Simulation summary

DFT (LDA) run on monoclinic Na4Al2Sc2Te3Se5 [Cm, no. 8] finished: direction-averaged hole mass mh (harmonic mean) = 0.309 m₀